We ran r²SCAN+rVV10 on the (10-10) face of Sc2SbTe (#194) (outermost layer Te (out of Sc2Te), subsurface 2 Sc (out of Sc2Te) and 2 Sb) and found that its electron work function is 3.93 eV.
When the (01-12) face of Ir2CaBa7O12 (#155) (outermost layer 2 Ba (out of Ba3Ca), subsurface O) is calculated with r2SCAN meta-GGA (remark: The ionisation energy lies outside the usual range, so it may be wrong), the electron work function is 1.27 eV.
When the (20-1) face of Sn5Zn2Hg3Cu10S20 (#5) (outermost layer CuS (out of CuS2), subsurface Sn, CuS2 and Hg) is calculated with r2SCAN meta-GGA, the electron work function is 5.43 eV.
When the (10-11) surface of Sc3IrGa3Si2 (P-62m) (ending in Sc over Ga) is calculated with r2SCAN meta-GGA, the electron work function is 3.30 eV.
We ran r2SCAN meta-GGA on the (111) surface of PdAgAu2 (P4/mmm) (ending in PdAgAu2 over PdAgAu2) and found that its electron work function is 4.94 eV.
When the (001) face of Os4NdB4 (#86) (outermost layer Os2B2, subsurface Nd) is calculated with r2SCAN meta-GGA, the electron work function is 4.28 eV.
When the (11-20) face of In9Ir2Ba (#191) (outermost layer 2 In, subsurface 2 In and BaIr2In3) is calculated with r2SCAN meta-GGA, the electron work function is 4.21 eV.
When the (100) face of CuSc3S (#63) (outermost layer CuSc3S, subsurface CuSc3S) is calculated with r2SCAN meta-GGA, the electron work function is 3.19 eV.
When the (010) face of PtPr (#63) (outermost layer Pr, subsurface Pt) is calculated with r2SCAN meta-GGA, the electron work function is 2.61 eV.
When the (107) face of Bi4Pd4Sr3 (#71) (outermost layer Pd, subsurface Pd and 2 Bi) is calculated with r²SCAN+rVV10, the electron work function is 3.87 eV.
When the (001) face of TiMgSc2 (#123) (outermost layer Mg, subsurface Sc) is calculated with r2SCAN meta-GGA, the electron work function is 3.14 eV.
We ran r2SCAN meta-GGA on the (210) surface of Y4ON3 (Pm-3m) (ending in Y2N2 over Y2ON) and found that its electron work function is 1.87 eV.
When the (311) face of SnAuMgLi (#216) (outermost layer Li, subsurface Sn) is calculated with r2SCAN meta-GGA, the electron work function is 3.51 eV.
When the (100) face of CoTa4P (#124) (outermost layer Ta, subsurface Ta and Co) is calculated with r2SCAN meta-GGA, the electron work function is 4.03 eV.
When the (101) face of Sn3PdSr (#107) (outermost layer Sr, subsurface Sn and Sn) is calculated with r2SCAN meta-GGA, the electron work function is 2.49 eV.
When the (001) face of Zr3HfN (#31) (outermost layer a half layer of N, subsurface HfZr3) is calculated with r2SCAN meta-GGA, the electron work function is 4.26 eV.
When the (001) face of SnAuAs (#5) (outermost layer Sn, subsurface Au) is calculated with r²SCAN+rVV10, the electron work function is 4.35 eV.
When the (001) face of RuSi2 (#64) (outermost layer Ru, subsurface 2 Si) is calculated with r2SCAN meta-GGA, the electron work function is 4.90 eV.
We ran r²SCAN+rVV10 on the (110) face of stannite-type ZnCu2GeTe4 (outermost layer Cu2Te2, subsurface ZnGeTe2) and found that its electron work function is 5.26 eV.
When the (100) face of eta-carbide-type Fe3W3N (outermost layer N (out of Fe2N2), subsurface 2 Fe) is calculated with r2SCAN meta-GGA, the electron work function is 4.52 eV.
We ran r2SCAN meta-GGA on the (001) face of Sc7GeS5 (#63) (outermost layer a half layer of S, subsurface Sc, S and Sc) and found that its electron work function is 3.41 eV.
We ran r2SCAN meta-GGA on the (101) face of AgHf2 (#139) (outermost layer a half layer of Ag, subsurface Hf) and found that its electron work function is 3.77 eV.
We ran r2SCAN meta-GGA on the (110) face of Ga2MgSc2 (#127) (outermost layer Sc, subsurface Ga) and found that its electron work function is 3.21 eV.
When the (010) face of MnLaSi2 (#63) (outermost layer Si, subsurface 2 Mn) is calculated with r2SCAN meta-GGA, the electron work function is 5.17 eV.